Calculations on the DyRuAsO(100) surface [No. 129] (4.0 Å film) with PBEsol+SOC yield an average DOS within approximately ±0.2 eV of the Fermi level of 1.907 states/eV per atom, a largest atomic spin magnetic moment of 4.631 μ_B and a maximum on-site orbital magnetic moment (absolute value) of 2.453 μ_B.

With DFT-LDA, we obtain for the (110) surface of MgMo4Ir5 [P4/mmm] (7.8 Å film) (remark: doubtful) an average DOS within approximately ±0.2 eV of the Fermi level of 0.912 states/eV per atom.

Calculations on the LaFeIrSi2(100) surface [No. 119] (10.2 Å film) with HSE yield an average DOS within approximately ±0.2 eV of the Fermi level of 0.303 states/eV per atom, a spin polarisation of the electronic states near the Fermi level of 30.69 % and a largest atomic spin magnetic moment of 2.856 μ_B.

Calculations on LaNiCuSi2 [No. 119] with GGA-PBEsol yield an average DOS within approximately ±0.2 eV of the Fermi level of 0.440 states/eV per atom.

With HISS, we obtain for the Ti10Sn7(10-10) surface [No. 162] (14.1 Å film) an average DOS within approximately ±0.2 eV of the Fermi level of 0.600 states/eV per atom.

With GGA-PBEsol, we obtain for the NiPS(110) surface [No. 29] (7.7 Å film) an average DOS within approximately ±0.2 eV of the Fermi level of 0.439 states/eV per atom.

With GGA-PBEsol, we obtain for a (10-10) film of Mg2Eu (about 11 Å thick, with Y for the outermost Eu) (remark: doubtful) an average DOS within approximately ±0.2 eV of the Fermi level of 1.201 states/eV per atom.

With HSE, we obtain for the Zr5VRu4(110) surface [No. 123] (9.1 Å film) an average DOS within approximately ±0.2 eV of the Fermi level of 0.492 states/eV per atom, a spin polarisation of the electronic states near the Fermi level of 3.76 % and a largest atomic spin magnetic moment of 2.785 μ_B.